Simulation summary

| crystal | space group | case | functional | remark | initial-state ΔE<sub>B</sub>(Y 3d) w.r.t. perfect crystal (one atom at r = 4.0 Å from defect center, higher-valued of 2 site types at this r) [eV] |
|---|---|---|---|---|---|
| cubic Y2O3 | Ia-3 | vacancy of Y next to interstitial H, charge -2, on the Y site with 6 O at 2.25 to 2.33 Å | DFT-r2SCAN | such values missed their lab check, which had only other elements | -0.75 |